Calculated properties

| crystal | symmetry | case | theory | remark | result |
|---|---|---|---|---|---|
| Ga₃AlN₃Sb | #8 | -1.2% biaxial strain in the (001) plane | HSE | doubtful | calculated Eg (direct) 0.520 eV |
| MgZn2O3 | I4/mmm | +1.6% biaxial strain in the (001) plane | rigid-ion Morse (force field) | - | mean atomic volume 9 Å³/atom |
| barium aluminum niobate | #225 | at 6 GPa | r²SCAN | - | lowest ω_opt(Γ) (< 0 if imaginary) 147.0 cm⁻¹; relative permittivity εr (electronic contribution, averaged over directions) 4.546; orientationally averaged refractive index in the long-wavelength limit 2.132; birefringence Δn (ne − no) 0.000 |
| Pt₂S₂ClF₃ | #1 | - | vdW-DF3-opt1 | - | enthalpy of formation -1.0 eV per atom |